First-principles data

Compound & Symmetry & Case & Functional & Remark & Result \\
\hline
ordered InP0.5As0.5 & Cm, #8 & Fe_In center (site 1 of 8), substitution level 1/16 & HSE & doubtful & computed width of the largest electronic gap close to E_F 0.551 eV \\
NbAuAl & P63/mmc & - & vdW-DF-C09 & - & electronic density of states near the Fermi level (within about 0.4 eV) 0.739 states/eV per atom \\